{"formula": "silicon dangling bond with two O back-bonds and one Si back-bond near the SiO2/Si(001) interface (model no. 2)", "case": "0.9 Å into the amorphous SiO2 from interface 1, total charge 0, reaction: Si• + HF → Si-F + H", "xc": "HISS + transition-state theory with a kT/h prefactor", "remark": "one path at one site in one model; a route with other bond changes is lower; the released atom ends up bonded, not free; an end point may not be fully relaxed; more than one step, with one saddle converged; the path dips below its start; not checked against measurements", "lg(kf/s⁻¹), ZPE-corrected, at 125 °C": 1.2, "lg(kf/s⁻¹), ZPE-corrected, at 400 °C": 6.2}
{"formula": "amorphous indium gallium zinc oxide with an atomic ratio of In:Ga:Zn = 1:3:2", "case": "O atom (bonded to 1 In, 1 Ga and 1 Zn; 2.98 Å from the defect) at interstitial H (charge +1; as a hydroxyl; nearest metals Ga at 2.4 Å, Zn at 2.6 Å, In at 2.6 Å, Ga at 2.7 Å and Zn at 2.9 Å)", "xc": "r²SCAN", "remark": "not checked against measurements; a learned potential made the glass; without the cell's charged background, about 0.2 eV higher per unit of positive charge; with the core hole its sign may differ", "initial-state O 1s core-level binding energy shift relative to the O average in the defect-free film [eV]": 0.01, "initial-state O 1s core-level binding energy shift relative to the same atom in the defect-free structure [eV]": -0.04}
{"formula": "Ni(iPr-amd)2 adsorbed on Al/Ni-terminated NiAl(110) precovered with 2.4 CH3 per nm²", "case": "1.64 nm² cell, iPr-amd: N,N'-diisopropylacetamidinate", "xc": "RPBE//rev-vdW-DF2", "remark": "the same calculation in rev-vdW-DF2 missed its lab check on clean surfaces", "adsorption energy (negative values indicate binding) [eV]": 1.62}
{"formula": "amorphous InGaZnO4 of low density (4.75 g/cm³)", "case": "Ga atom (neighbours O at 1.81, 1.85, 1.89 and 1.91 Å; nearest metal In at 2.83 Å; 3.72 Å from the defect) at an O vacancy (charge +1; the missing O was bonded to 2 In and 1 Ga; nearest metals In at 1.8 Å, Ga at 2.0 Å, Zn at 3.0 Å, In at 3.1 Å and Ga at 3.4 Å)", "xc": "LAK on r2SCAN geometries", "remark": "not checked against measurements; a learned potential made the glass; the isotropic part lacks core polarization; this form is never the stable one in HSE06", "A_iso(⁶⁹Ga) [MHz]": -26.9, "principal value of A(⁶⁹Ga) with the smallest magnitude [MHz]": -26.5, "principal ⁶⁹Ga hyperfine coupling constant of intermediate magnitude [MHz]": -26.8, "principal value of A(⁶⁹Ga) with the largest magnitude [MHz]": -27.4}